- fluorinated (-111) surface of monoclinic HfO2 with 18.3 F atoms per nm², F atom (bonded to C; F-C 1.35 Å) of intact adsorbed hexafluorobutadiene, adsorbed at a surface density of 0.76 × 10¹⁴ per cm²: HSE06 ΔSCF on r2SCAN+rVV10 geometries (remark: its lab check passed, but had no case like this; the surface is metastable, as it has a lower form) F 1s core ionization energy (relative to the vacuum level of the surface with no adsorbate, calibrated using one experimental peak) 693.13 eV